First-principles data

Formula  Symmetry  System  Method  Remark  Result
Mg3Li3SbAs2  Imm2, orthorhombic  -  r2SCAN+rVV10  -  theoretical Eg 1.47 eV
TlPt4Rh2Mg5  P4/mmm, tetragonal  (110)-oriented surface  r2SCAN  on (110), with the saddle 0.80 eV below the gas  DFT-r2SCAN reaction barrier for H2S dissociation starting from the free molecule and clean surface 0.00 eV
Al2CaTe4  R-3m, rhombohedral  -  r2SCAN+rVV10  -  B0 27 GPa
SnHfO4  Pnc2, orthorhombic  -  r2SCAN+rVV10  -  formation energy per atom -2.87 eV/atom
kyawthuite (BiSbO4)  C2/c  -  a calculation of effective masses (r2SCAN on HSE06's structure, without spin-orbit coupling)  -  splitting between the spin-up and spin-down conduction band minima 0.00 eV; interband spacing to the next-higher band at the electron band edge 0.74 eV; minimum VB1–VB2 splitting over states near the VBM 0.10 eV; effective hole mass mh* along the direction of smallest mass 0.96 m₀; highest hole effective mass in any crystal direction 17.26 m₀; magnitude of the exchange splitting of the valence band edge 0.00 eV
NaLa23V7O44(PO4)  P1  -  HSE06  -  formation energy per atom -3.29 eV/atom
AlCoW6Ta2  P4/mmm, tetragonal  -  r2SCAN  -  V/N 15.7 Å³ per atom
In2AuCsS4  P-3m1, trigonal  elements: metals  r2SCAN+rVV10  -  minimum site-exchange energy of two unlike atoms 2.25 eV